* Ge<sub>2</sub>ZrTiO<sub>6</sub> (#25): r2SCAN meta-GGA lowest ω<sub>opt</sub>(Γ) (< 0 if imaginary) -201.8 cm^-1
* Ge9Si (I-4m2): DFT (PBEsol) lowest ω<sub>opt</sub>(Γ) (< 0 if imaginary) 59.02 cm^-1
* Hf<sub>2</sub>ZrCN<sub>2</sub> (#156): PET-OMAD-S (machine-learned potential) lowest ω<sub>opt</sub>(Γ) (< 0 if imaginary) 101.8 cm^-1
* Cd<sub>2</sub>ZnTe<sub>3</sub> (#44), -3% isotropic strain within the (010) plane: bond-order (force field) lowest ω<sub>opt</sub>(Γ) (< 0 if imaginary) 59.86 cm^-1
* 3R-MoS<sub>2</sub> (#160), ε_[11-20] = +2.4%, uniaxial: PBE+D3(BJ) lowest ω<sub>opt</sub>(Γ) (< 0 if imaginary) 282.6 cm^-1
* Mg<sub>3</sub>STe<sub>2</sub> (#164): MACE-MPA-0 (machine-learned potential) lowest ω<sub>opt</sub>(Γ) (< 0 if imaginary) 56.86 cm^-1
* Hg<sub>5</sub>S<sub>4</sub>Se (#119): PET-OMAD-S (machine-learned potential) lowest ω<sub>opt</sub>(Γ) (< 0 if imaginary) 16.29 cm^-1
* In<sub>6</sub>P<sub>5</sub>As (#21): PET-MAD-S 1.6 (machine-learned potential) lowest ω<sub>opt</sub>(Γ) (< 0 if imaginary) 60.17 cm^-1
* InBSb2 (P3m1): PET-OMat-S (machine-learned potential) lowest ω<sub>opt</sub>(Γ) (< 0 if imaginary) 38.56 cm^-1
* Li<sub>2</sub>SbNbO<sub>6</sub> (#148): CHGNet 0.3.0 (machine-learned potential) lowest ω<sub>opt</sub>(Γ) (< 0 if imaginary) 110.8 cm^-1
* alpha-LiAlO2 (R-3m), -1% biaxial strain in the (0001) plane: PET-OMat-S (machine-learned potential) lowest ω<sub>opt</sub>(Γ) (< 0 if imaginary) 241.0 cm^-1
* HfMoCN (#160): SevenNet-0 (machine-learned potential) lowest ω<sub>opt</sub>(Γ) (< 0 if imaginary) 60.96 cm^-1
* TaSe2 (P63/mmc), +1.5% biaxial strain in the (0001) plane: PBE+D3(BJ) lowest ω<sub>opt</sub>(Γ) (< 0 if imaginary) 18.44 cm^-1
* FeNiTi2O6 (R3): SevenNet-0 (machine-learned potential) lowest ω<sub>opt</sub>(Γ) (< 0 if imaginary) 143.8 cm^-1
* FeNiO<sub>2</sub> (#123): DFT (PBE) lowest ω<sub>opt</sub>(Γ) (< 0 if imaginary) 55.58 cm^-1
* AgCuCl2 (P3m1), -1.2% biaxial strain in the (0001) plane: PET-OMat-S (machine-learned potential) lowest ω<sub>opt</sub>(Γ) (< 0 if imaginary) 21.89 cm^-1